Fe3Pt2Ni (P4/mmm) by PET-OMat-S (machine-learned potential) => elastic stiffness c44 109.5 GPa, ν_VRH 0.175, polycrystalline P-wave velocity 4.087 km s⁻¹, transverse wave speed cT in a polycrystalline solid 2.565 km s⁻¹, Debye temperature ΘD from the average sound velocity 356.6 K
TiVSn (I4/mmm, No. 139) by PET-MAD-S 1.6 (machine-learned potential) => elastic stiffness c44 52.24 GPa, ν_VRH 0.323
Nb2W5C2N5 (P-6m2, No. 187) by MACE-MPA-0 (machine-learned potential) => elastic stiffness c44 114.7 GPa, ν_VRH 0.321
Nb8Ru (I4/mmm) by PET-OMat-S (machine-learned potential) => elastic stiffness c44 24.50 GPa, ν_VRH 0.406, polycrystalline P-wave velocity 5.197 km s⁻¹, transverse wave speed cT in a polycrystalline solid 2.070 km s⁻¹, Debye temperature ΘD from the average sound velocity 267.6 K
ZnSe (P4/nmm) by rVV10 => elastic stiffness c44 15.66 GPa, ν_VRH 0.247 [observed: ZnSe (zinc blende, F-43m): Poisson's ratio = 0.28]
NaAg2TlSe2 (P-3m1, No. 164) by DFT (PBEsol) => elastic stiffness c44 14.40 GPa, ν_VRH 0.324, polycrystalline P-wave velocity 2.846 km s⁻¹, transverse wave speed cT in a polycrystalline solid 1.452 km s⁻¹, Debye temperature ΘD from the average sound velocity 169.3 K
Hf2Fe3Sn (P6_3/mmc, No. 194) by PET-OMat-S (machine-learned potential) => elastic stiffness c44 38.88 GPa, ν_VRH 0.288, polycrystalline P-wave velocity 4.324 km s⁻¹, transverse wave speed cT in a polycrystalline solid 2.358 km s⁻¹, Debye temperature ΘD from the average sound velocity 312.5 K
Cd4ZnSe2Te3 (R3m) by Stillinger-Weber (force field) => elastic stiffness c44 22.39 GPa, ν_VRH 0.289, polycrystalline P-wave velocity 3.753 km s⁻¹, transverse wave speed cT in a polycrystalline solid 2.044 km s⁻¹, Debye temperature ΘD from the average sound velocity 217.8 K
Ru2PtGa3 (P4/mmm, No. 123) by PET-OMAD-S (machine-learned potential) => elastic stiffness c44 76.46 GPa, ν_VRH 0.340, polycrystalline P-wave velocity 4.864 km s⁻¹, transverse wave speed cT in a polycrystalline solid 2.397 km s⁻¹, Debye temperature ΘD from the average sound velocity 334.9 K
CsRbAuCl (R3m) by PET-OMAD-S (machine-learned potential) => elastic stiffness c44 9.32 GPa, ν_VRH 0.307, polycrystalline P-wave velocity 2.080 km s⁻¹, transverse wave speed cT in a polycrystalline solid 1.097 km s⁻¹, Debye temperature ΘD from the average sound velocity 106.6 K
FePt4Pd (P4/mmm, No. 123) by EAM (force field) => elastic stiffness c44 85.61 GPa, ν_VRH 0.381, polycrystalline P-wave velocity 4.278 km s⁻¹, transverse wave speed cT in a polycrystalline solid 1.876 km s⁻¹, Debye temperature ΘD from the average sound velocity 260.6 K
Ba2NbO4 (I4/mmm) by MACE-MPA-0 (machine-learned potential) => elastic stiffness c44 39.09 GPa, ν_VRH 0.268, polycrystalline P-wave velocity 4.778 km s⁻¹, transverse wave speed cT in a polycrystalline solid 2.689 km s⁻¹, Debye temperature ΘD from the average sound velocity 346.5 K